With RPBE, we obtain for C diffusion along the Ir(111)/Ti-terminated TiN(111) coincidence interface (matched at 16:13 surface cells, rotated by 13.9°, TiN strained by 0.8% and 0.8%) (remark: the same calculation in r2SCAN missed its lab check; an idealized interface) a relative energy of interstitial C, referenced to the most stable C state there of 0.00 eV.